Relaxed structures from a DFT study of the In vacancy at the In core of the 90° Shockley partial in InP (F-43m)

They can include metastable forms and reference structures, such as a clean host or a free molecule. Learned potentials proposed many of the starting structures, and made any amorphous part.

The defect in the dipole's cell (In287P288, charge -3), relaxed in r2SCAN:
575
Lattice="20.4103 -20.5032 0.021 22.9027 20.5032 -0.0398 0 0 16.707" pbc="T T T"
P 11.415 -10.676 0.01
P 25.877 -10.653 0.007
In 21.088 -9.808 0.01
In 28.281 -9.811 0.003
P 21.135 -7.251 0.026
P 28.306 -7.26 0.026
In 8.945 -6.381 0.005
In 23.546 -6.387 0.028
In 30.71 -6.424 0.044
In 16.313 -6.318 0.025
P 30.779 -3.863 0.044
P 23.693 -3.831 0.043
P 3.557 -0.44 0.049
In 8.347 0.413 0.034
P 22.032 2.973 0.04
P 29.379 2.965 -0.013
In 24.459 3.841 0.04
In 17.357 3.856 0.038
P 17.409 6.409 0.01
P 24.584 6.407 0.017
P 31.876 6.358 0.014
In 27.009 7.249 0.019
In 34.302 7.244 -0.025
In 19.807 7.261 0.015
P 12.647 9.786 -0.001
P 19.828 9.819 0.005
P 27.043 9.817 -0.004
In 15.049 10.602 0.016
In 22.224 10.689 -0.004
In 29.464 10.671 -0.002
P 15.021 13.139 0.044
P 22.179 13.249 -0.024
P 29.43 13.238 -0.029
In 17.396 14.019 -0.027
In 24.584 14.105 -0.029
P 16.408 -3.774 0.131
In 26.111 -2.963 0.05
In 18.841 -2.949 0.065
In 21.563 0.43 0.127
In 31.86 3.776 0.074
In 33.197 -3.114 0.225
P 19.084 -0.392 0.25
P 14.919 0.733 0.259
P 33.996 -0.647 0.711
In 12.36 0.569 1.365
P 36.027 -0.656 1.656
P 12.696 -3.809 1.876
In 12.618 -6.337 2.025
In 36.538 -3.163 2.045
In 15.078 -2.413 2.034
In 40.859 0.449 2.016
P 11.5 2.966 1.952
In 35.539 3.729 2.046
In 6.791 3.883 2.027
P 35.516 6.326 2.049
In 9.075 7.28 2.026
P 20.843 16.647 2.036
In 23.229 17.516 2.032
P 22.861 20.065 2.025
P 17.63 -17.504 2.069
In 20.039 -16.64 2.079
P 19.916 -14.085 2.085
P 27.095 -14.071 2.066
In 15.032 -13.257 2.085
In 22.323 -13.228 2.087
P 15.039 -10.681 2.085
P 22.289 -10.672 2.096
P 29.448 -10.683 2.087
In 31.854 -9.886 2.103
In 10.189 -9.802 2.105
In 17.459 -9.794 2.096
In 24.691 -9.803 2.1
P 31.831 -7.352 2.128
P 24.73 -7.251 2.113
P 10.187 -7.23 2.091
P 17.506 -7.233 2.108
In 19.933 -6.379 2.114
In 27.133 -6.389 2.116
P 5.227 -3.817 2.092
P 20.078 -3.828 2.133
P 27.267 -3.838 2.13
In 22.504 -2.968 2.13
In 7.657 -2.929 2.13
P 30.114 -0.455 2.105
P 22.913 -0.427 2.114
In 4.831 0.431 2.101
In 25.384 0.424 2.085
P 4.419 2.978 2.057
P 18.491 2.987 2.119
P 25.697 2.979 2.104
In 28.165 3.786 2.122
In 13.849 3.889 2.065
In 20.874 3.862 2.124
P 13.868 6.428 2.056
P 20.997 6.422 2.105
P 28.231 6.365 2.095
In 30.665 7.206 2.124
In 16.258 7.265 2.106
In 23.399 7.281 2.103
P 16.244 9.806 2.114
P 23.433 9.844 2.086
P 30.683 9.789 2.085
In 18.633 10.664 2.094
In 25.845 10.697 2.082
P 18.584 13.215 2.08
P 25.811 13.261 2.063
In 20.968 14.091 2.065
In 28.23 14.124 2.066
In 34.238 -6.597 2.177
In 29.684 -2.99 2.167
P 7.293 -0.381 2.204
P 33.047 2.922 2.187
P 34.222 -4.086 2.292
In 17.717 0.498 2.341
In 32.553 0.412 2.502
P 12.64 -0.434 3.762
In 15.214 0.228 3.855
In 37.047 0.399 3.944
In 11.711 -2.881 4.009
P 39.566 -0.432 4.023
P 13.861 -7.183 4.135
P 16.368 -3.729 4.097
P 3.571 -0.44 4.145
In 1.159 0.44 4.129
P 14.973 2.897 4.103
P 36.835 2.954 4.119
P 7.936 3.07 4.118
In 39.271 3.827 4.11
In 10.332 3.902 4.065
P 10.282 6.45 4.096
P 29.508 13.308 4.148
In 24.578 14.099 4.148
P 24.444 16.656 4.125
In 19.633 17.534 4.11
P 21.243 -17.511 4.164
In 23.645 -16.653 4.166
P 16.274 -14.111 4.167
P 23.516 -14.098 4.174
In 18.691 -13.237 4.173
In 25.912 -13.238 4.167
P 11.421 -10.691 4.182
P 18.672 -10.676 4.178
P 25.863 -10.686 4.185
In 13.832 -9.759 4.165
In 21.087 -9.814 4.185
In 28.26 -9.843 4.18
P 21.135 -7.258 4.197
P 28.259 -7.304 4.205
In 30.656 -6.485 4.216
In 23.544 -6.386 4.201
In 16.298 -6.276 4.171
In 9.033 -6.236 4.177
P 37.703 -3.903 4.175
P 23.696 -3.835 4.21
P 9.088 -3.626 4.179
In 3.947 -2.987 4.168
In 18.835 -2.957 4.209
In 26.113 -2.964 4.225
P 19.284 -0.426 4.225
P 26.511 -0.429 4.2
In 21.702 0.419 4.203
P 29.362 2.933 4.226
P 22.072 2.976 4.192
In 24.493 3.841 4.194
In 17.309 3.87 4.177
P 31.881 6.327 4.226
P 17.416 6.422 4.202
P 24.609 6.412 4.18
In 34.303 7.223 4.15
In 12.681 7.26 4.153
In 19.812 7.263 4.195
In 27.033 7.267 4.177
P 12.648 9.803 4.171
P 19.83 9.819 4.181
P 27.075 9.843 4.164
In 15.051 10.612 4.215
In 22.225 10.685 4.175
In 29.499 10.722 4.166
P 22.175 13.244 4.154
In 17.384 14.048 4.172
P 30.706 -3.973 4.255
In 33.082 -3.08 4.342
In 28.999 0.354 4.3
In 8.47 0.544 4.321
In 31.849 3.729 4.313
P 15.022 13.145 4.253
P 32.576 -0.681 4.716
In 11.031 0.554 5.503
In 40.815 0.431 6.122
P 11.465 3.014 6.144
P 17.603 -17.516 6.241
In 20.02 -16.654 6.249
P 15.048 -10.664 6.247
In 12.676 -6.286 6.236
P 5.214 -3.843 6.244
P 12.765 -3.702 6.231
In 7.632 -2.928 6.23
P 36.233 -0.495 6.151
P 4.413 2.988 6.233
In 13.859 3.819 6.174
In 6.796 3.88 6.221
P 13.849 6.39 6.231
P 35.55 6.38 6.239
In 9.088 7.267 6.198
P 25.805 13.245 6.232
In 20.968 14.103 6.237
In 28.221 14.104 6.226
P 20.837 16.662 6.204
In 23.225 17.53 6.208
P 22.863 20.082 6.17
P 19.904 -14.094 6.264
P 27.1 -14.072 6.26
In 15.059 -13.231 6.255
In 22.314 -13.238 6.263
P 22.278 -10.68 6.277
P 29.459 -10.688 6.26
In 31.86 -9.868 6.28
In 10.216 -9.772 6.265
In 17.468 -9.792 6.263
In 24.68 -9.808 6.27
P 24.712 -7.257 6.294
P 31.841 -7.332 6.302
P 10.235 -7.183 6.261
P 17.505 -7.236 6.252
In 19.931 -6.391 6.282
In 27.116 -6.396 6.294
P 27.235 -3.854 6.321
P 20.077 -3.84 6.28
In 22.5 -2.973 6.289
In 36.509 -3.041 6.259
In 15.306 -2.913 6.272
In 29.613 -2.898 6.303
P 7.056 -0.426 6.255
P 22.888 -0.433 6.289
In 4.682 0.43 6.257
In 25.309 0.437 6.273
P 18.486 2.963 6.261
P 25.684 2.99 6.287
In 20.883 3.829 6.274
In 28.138 3.834 6.292
In 35.601 3.808 6.258
P 21.005 6.397 6.275
P 28.226 6.407 6.274
In 30.663 7.243 6.291
In 16.231 7.254 6.287
In 23.408 7.262 6.268
P 16.243 9.8 6.304
P 23.435 9.827 6.258
P 30.701 9.826 6.258
In 18.634 10.657 6.268
In 25.846 10.681 6.25
P 18.591 13.207 6.254
In 34.23 -6.509 6.356
P 34.195 -3.981 6.437
P 15.684 -0.374 6.356
P 30.174 -0.448 6.383
In 18.142 0.394 6.351
P 33.195 2.888 6.404
In 33.839 0.367 6.592
P 10.631 -0.439 7.912
In 11.29 -2.912 8.212
In 37.395 0.414 8.183
In 10.313 3.881 8.238
P 21.235 -17.515 8.334
In 23.634 -16.652 8.337
P 16.281 -14.088 8.35
P 23.521 -14.093 8.348
In 25.908 -13.2 8.335
In 13.833 -9.801 8.338
In 28.283 -9.813 8.346
P 13.886 -7.231 8.312
In 8.959 -6.369 8.35
P 37.706 -3.929 8.333
P 8.865 -3.813 8.341
In 3.977 -2.977 8.336
P 39.786 -0.446 8.282
In 1.143 0.433 8.322
In 8.252 0.403 8.329
In 28.782 0.384 8.27
P 36.88 2.942 8.33
P 7.95 2.977 8.299
P 15.019 3.106 8.313
In 17.397 3.89 8.349
In 39.29 3.856 8.307
P 10.266 6.43 8.285
In 12.666 7.248 8.307
In 34.283 7.226 8.326
P 12.649 9.79 8.336
P 27.052 9.828 8.346
In 22.239 10.696 8.344
In 29.476 10.678 8.347
P 29.445 13.245 8.323
P 22.186 13.255 8.325
In 17.389 14.032 8.34
In 24.591 14.109 8.319
P 24.466 16.667 8.293
In 19.645 17.5 8.307
In 18.697 -13.222 8.356
P 11.409 -10.685 8.36
P 18.662 -10.66 8.365
P 25.877 -10.652 8.356
In 21.08 -9.813 8.367
P 21.111 -7.257 8.383
P 28.301 -7.264 8.374
In 16.329 -6.386 8.36
In 23.522 -6.395 8.381
In 30.701 -6.417 8.385
P 30.762 -3.868 8.387
P 16.467 -3.834 8.377
P 23.64 -3.842 8.399
In 18.915 -2.991 8.388
In 26.046 -2.966 8.381
P 19.348 -0.457 8.42
P 3.575 -0.433 8.379
P 26.341 -0.427 8.428
In 21.746 0.433 8.384
P 29.307 2.944 8.391
P 22.066 2.985 8.374
In 31.799 3.705 8.437
In 24.488 3.847 8.374
P 31.866 6.313 8.375
P 17.449 6.438 8.365
P 24.6 6.413 8.364
In 19.838 7.281 8.36
In 27.021 7.261 8.364
P 19.845 9.834 8.357
In 15.04 10.636 8.386
P 15.005 13.178 8.428
In 14.588 0.586 8.496
In 33.16 -3.074 8.585
P 33.897 -0.599 9.144
In 12.09 0.579 9.732
P 35.964 -0.629 10.046
P 12.746 -3.726 10.261
P 11.435 3.016 10.329
P 17.644 -17.502 10.42
In 20.053 -16.64 10.43
P 19.922 -14.085 10.437
P 27.093 -14.064 10.411
In 15.019 -13.267 10.437
In 22.329 -13.231 10.44
P 15.028 -10.685 10.438
P 29.452 -10.684 10.432
In 31.864 -9.903 10.446
P 10.229 -7.185 10.441
In 12.673 -6.302 10.37
P 5.233 -3.814 10.437
In 36.497 -3.132 10.419
In 15.268 -2.917 10.442
P 29.908 -0.468 10.414
In 4.824 0.43 10.45
In 40.907 0.455 10.375
P 4.403 2.975 10.402
In 35.515 3.707 10.405
In 6.767 3.893 10.359
In 13.789 3.942 10.359
P 35.497 6.311 10.406
P 13.842 6.475 10.424
In 9.076 7.28 10.367
In 16.25 7.257 10.446
P 23.437 9.839 10.436
P 30.702 9.808 10.437
In 18.637 10.661 10.445
In 25.848 10.699 10.432
P 18.592 13.212 10.432
P 25.815 13.263 10.412
In 20.976 14.088 10.417
In 28.234 14.126 10.412
P 20.856 16.643 10.389
In 23.24 17.516 10.382
P 22.902 20.067 10.383
P 22.286 -10.674 10.451
In 10.211 -9.773 10.454
In 17.45 -9.8 10.46
In 24.688 -9.811 10.45
P 31.843 -7.369 10.455
P 24.712 -7.259 10.466
P 17.487 -7.228 10.489
In 19.921 -6.395 10.48
In 27.116 -6.409 10.459
P 27.204 -3.857 10.466
P 20.051 -3.837 10.515
In 22.478 -2.971 10.495
In 29.606 -3.016 10.464
In 7.662 -2.923 10.464
P 15.875 -0.425 10.513
P 22.795 -0.423 10.541
In 18.251 0.422 10.523
In 25.21 0.46 10.503
P 18.505 2.979 10.454
P 25.667 2.998 10.481
In 20.899 3.844 10.468
In 28.131 3.834 10.474
P 21.006 6.407 10.452
P 28.222 6.406 10.463
In 30.668 7.218 10.465
In 23.407 7.275 10.451
P 16.248 9.802 10.463
In 34.219 -6.529 10.558
P 7.282 -0.377 10.551
P 33.004 2.856 10.574
P 34.153 -3.996 10.714
In 32.266 0.378 10.895
P 12.305 -0.441 12.133
In 37.105 0.426 12.261
In 11.646 -2.907 12.426
P 39.599 -0.431 12.37
P 14.922 2.993 12.441
In 10.265 3.93 12.417
P 21.249 -17.515 12.519
In 23.651 -16.66 12.524
P 16.28 -14.102 12.516
P 23.518 -14.105 12.528
In 18.699 -13.236 12.523
In 25.913 -13.25 12.521
P 11.416 -10.684 12.537
P 18.674 -10.676 12.535
P 25.857 -10.7 12.536
In 28.256 -9.871 12.529
In 13.831 -9.764 12.519
In 21.087 -9.814 12.542
P 28.245 -7.333 12.547
P 13.852 -7.179 12.502
In 30.659 -6.59 12.55
In 9.031 -6.247 12.533
P 30.618 -4.073 12.537
P 37.712 -3.903 12.513
P 9.062 -3.641 12.531
In 3.951 -2.987 12.514
P 3.603 -0.436 12.519
In 1.19 0.439 12.493
In 28.781 0.407 12.492
P 36.855 2.97 12.464
P 7.877 3.092 12.473
In 17.319 3.827 12.531
In 39.293 3.84 12.457
P 17.411 6.385 12.534
P 24.599 6.428 12.547
P 10.261 6.472 12.461
In 19.807 7.245 12.537
In 34.297 7.228 12.502
In 12.662 7.269 12.523
In 27.021 7.287 12.542
P 12.644 9.81 12.535
P 19.831 9.802 12.528
P 27.071 9.858 12.523
In 22.225 10.675 12.524
In 29.499 10.726 12.515
P 22.181 13.235 12.504
P 29.506 13.31 12.497
In 17.394 14.045 12.521
In 24.582 14.096 12.499
P 24.451 16.653 12.475
In 19.645 17.53 12.457
P 21.126 -7.255 12.565
In 23.536 -6.392 12.557
In 16.288 -6.308 12.582
P 23.661 -3.836 12.579
P 16.361 -3.722 12.637
In 18.851 -2.957 12.604
In 26.072 -2.98 12.559
P 26.367 -0.428 12.591
In 14.653 0.436 12.578
P 29.325 2.94 12.579
P 22.055 2.987 12.57
In 24.474 3.863 12.563
P 31.869 6.336 12.581
In 15.051 10.608 12.555
P 15.03 13.145 12.592
P 19.23 -0.416 12.716
In 21.663 0.44 12.655
In 8.37 0.573 12.703
In 31.828 3.746 12.661
In 32.91 -3.126 12.795
P 32.227 -0.64 13.42
In 10.862 0.564 13.942
P 30.192 -0.627 14.369
P 36.175 -0.5 14.404
In 40.842 0.437 14.467
P 11.409 3.018 14.486
In 13.788 3.824 14.533
P 20.85 16.654 14.547
P 22.88 20.079 14.522
P 17.614 -17.513 14.59
In 20.031 -16.654 14.603
P 19.909 -14.096 14.615
P 27.093 -14.071 14.625
In 15.071 -13.222 14.607
In 22.319 -13.243 14.617
P 15.053 -10.656 14.6
P 22.28 -10.686 14.629
P 29.454 -10.686 14.622
In 31.859 -9.879 14.649
In 10.212 -9.774 14.626
In 17.474 -9.787 14.62
In 24.681 -9.822 14.624
P 24.709 -7.271 14.643
P 10.225 -7.187 14.62
P 17.51 -7.228 14.639
In 27.114 -6.438 14.643
In 12.67 -6.306 14.622
P 5.197 -3.846 14.595
P 12.71 -3.723 14.621
In 29.591 -3.119 14.624
In 36.51 -3.049 14.582
In 7.607 -2.932 14.591
P 4.406 2.98 14.602
P 18.465 2.984 14.638
In 28.107 3.839 14.641
In 35.636 3.835 14.6
In 6.783 3.882 14.601
P 13.84 6.383 14.602
P 20.987 6.404 14.634
P 28.217 6.408 14.632
P 35.558 6.399 14.588
In 16.233 7.229 14.621
In 9.077 7.271 14.569
In 23.392 7.268 14.634
In 30.652 7.257 14.644
P 16.245 9.774 14.636
P 23.426 9.83 14.617
P 30.693 9.834 14.611
In 18.635 10.641 14.615
In 25.838 10.684 14.612
P 18.599 13.192 14.597
P 25.799 13.245 14.589
In 20.975 14.094 14.587
In 28.217 14.101 14.58
In 23.235 17.526 14.559
P 31.843 -7.341 14.665
In 34.238 -6.538 14.693
In 19.933 -6.372 14.654
P 27.19 -3.888 14.656
P 20.067 -3.814 14.685
In 22.497 -2.963 14.674
P 7.07 -0.427 14.694
In 4.69 0.423 14.657
In 25.26 0.45 14.707
P 33.22 2.929 14.742
P 25.656 2.996 14.657
In 20.873 3.843 14.653
P 34.198 -4 14.773
In 15.189 -2.857 14.81
P 22.817 -0.413 14.752
In 18.018 0.452 14.814
P 15.47 -0.203 14.962
In 33.875 0.442 15.043
P 10.776 -0.435 16.349
In 37.379 0.4 16.463
P 37.719 -3.938 16.649
In 11.243 -2.964 16.631
P 39.773 -0.45 16.599
P 14.967 2.936 16.63
In 10.331 3.886 16.612
In 19.654 17.496 16.642
P 21.234 -17.514 16.696
In 23.635 -16.654 16.704
P 16.285 -14.089 16.7
P 23.519 -14.095 16.707
In 18.701 -13.224 16.705
In 25.905 -13.201 16.701
P 18.672 -10.663 16.712
In 13.842 -9.795 16.696
P 13.888 -7.234 16.684
P 8.817 -3.822 16.693
In 3.971 -2.981 16.699
P 26.609 -0.431 16.68
In 1.13 0.433 16.69
In 29.115 0.41 16.668
P 36.887 2.934 16.667
P 7.971 2.977 16.666
In 39.295 3.853 16.654
P 10.266 6.432 16.651
In 12.663 7.246 16.682
P 24.46 16.663 16.652
